Simulation summary

We ran r²SCAN on a Mg2Ni4C(001) slab (space group I41/amd, No. 141) (slab thickness = 16.8 Å) and found that its electronic density of states near the Fermi level (within about 0.2 eV) is 0.613 states/eV per atom.